First-principles data

Mg2PtZn3 in R-3m; BLYP; electronic DOS in a window of about ±0.2 eV centered on the Fermi energy: 0.263 states/eV per atom
tetragonal VRuPt2 in P4/mmm; WC; net spin moment: 0.06 μB/atom
L10 NiFe in P4/mmm, uniaxial [100] strain of +3%; optPBE-vdW; lowest zone-center optical phonon frequency (negative if imaginary): 194.6 cm⁻¹
tetragonal Mg2ZnO3 in I4/mmm, 8 GPa; HSE06 hybrid DFT; theoretical band gap: 4.55 eV
orthorhombic Ni3InSn2 in Cmmm; r2SCAN meta-GGA; electronic DOS in a window of about ±0.4 eV centered on the Fermi energy: 0.396 states/eV per atom
Al3PAs2 in P3m1; DFT-LDA; B_0: 80 GPa
tetragonal BeCuAgSnTe4 in I-4; HSE06 hybrid DFT; hole effective mass m_h* harmonically averaged over directions: 0.230 m₀; mixing enthalpy with respect to I-4 BeCu2SnTe4 and I-4 BeAg2SnTe4: 4.053 meV per atom
orthorhombic GaAl2P3 in Imm2, under uniaxial strain of +2% in the [100] direction, other dimensions fixed; B3LYP; theoretical minimum vertical band gap: 3.320 eV